DFT results

Formula, Symmetry, System, Functional, Magnetization M [Bohr magnetons per atom]
hcp Co, P63/mmc, "(0001) surface, 10.1 Å film", GGA-PBE, 1.71
L12 Fe3Ni, Pm-3m, "(111) surface, 8.0 Å film", GGA-PBEsol, 1.96
Ru2FePb, Fm-3m, "(110) surface, 4.4 Å film", GGA-PBE, 0.66
CoSi2, No. 123, "(110) surface plane, 3.8 Å thick film", GGA-PBEsol, 0.00